trigonal Sc2O2Se in No. 164 was studied in r2SCAN+rVV10, where its theoretical smallest direct gap equals 2.385 eV.